DFT-r2SCAN gives Zn$_{3}$Rb$_{2}$S$_{4}$ in Ibam a volume of 24.0 Å³/atom.
DFT-HSE06 gives MgBa$_{2}$As$_{2}$ in Ibam a theoretical least direct gap of 1.24 eV.